Li2CaNpSe4 (space group P2/m)
functional: HSE06 hybrid DFT
calculated minimum direct energy gap: 2.16 eV

CdDyTlCl<sub>6</sub> (space group P-31c, no. 163)
functional: HSE06 hybrid DFT
remark: 4f levels left out
calculated minimum direct energy gap: 4.67 eV
bandgap calculated with spin–orbit coupling (SOC): 4.62 eV
calculated minimum direct band gap with spin-orbit coupling: 4.62 eV